Simulation summary

Pd1 Sb1 Sr1 in I4₁md
functional: DFT-LDA
DOS near EF (about ±0.2 eV): 0.418 states/eV per atom

Lu5 O1 Sn3 in Fmmm, neutral missing lutetium atom (site 1 of 3), 36-atom supercell
functional: r2SCAN meta-GGA
DOS near EF (about ±0.4 eV): 0.424 states/eV per atom

PaO2 in Fm-3m, (311) surface, 8.1 Å film
functional: DFT (PBEsol)
vacuum work function: 2.91 eV

(100) Mg2 S1 Se2 Zn1 surface in Cmc2₁, 6.2-Å-thick slab
functional: HSE06 hybrid DFT
calculated band gap: 3.52 eV